First-principles data

Mn$_{4}$OsGa (C2/m) by PBEsol+DMFT → largest lasting moment of a d shell in the paramagnet 1.995 μB, largest instantaneous moment of a d shell 2.707 μB
Mn$_{2}$AgSnTe$_{4}$ (I$\bar{4}$2m) by PBEsol+DMFT → largest lasting moment of a d shell in the paramagnet 4.228 μB, largest instantaneous moment of a d shell 4.285 μB
HfTiSSe2Te (Pm), +4.5% shear strain between [001] and [010] by PBEsol+DMFT → largest lasting moment of a d shell in the paramagnet 0.057 μB, largest instantaneous moment of a d shell 1.486 μB, mass enhancement of the quasiparticles 1.083
CrH$_{3}$ (chromium(III) hydride) (Pm$\bar{3}$m) by PBEsol+DMFT → largest lasting moment of a d shell in the paramagnet 1.906 μB, largest instantaneous moment of a d shell 2.596 μB
Fe$_{3}$CoN$_{4}$ (P$\bar{4}$3m), +1% (001) biaxial strain by PBEsol+DMFT → largest lasting moment of a d shell in the paramagnet 0.285 μB, largest instantaneous moment of a d shell 1.847 μB, mass enhancement of the quasiparticles 1.430
Sc$_{3}$FeN (Pm$\bar{3}$m) by PBEsol+DMFT → largest lasting moment of a d shell in the paramagnet 1.787 μB, largest instantaneous moment of a d shell 2.376 μB, mass enhancement of the quasiparticles 3.042
SrNiSO$_{6}$ (P312) by PBEsol+DMFT → largest lasting moment of a d shell in the paramagnet 0.040 μB, largest instantaneous moment of a d shell 1.178 μB
Fe3B2 (P4/mbm), at 6 GPa by PBEsol+DMFT → largest lasting moment of a d shell in the paramagnet 1.018 μB, largest instantaneous moment of a d shell 1.987 μB, mass enhancement of the quasiparticles 2.584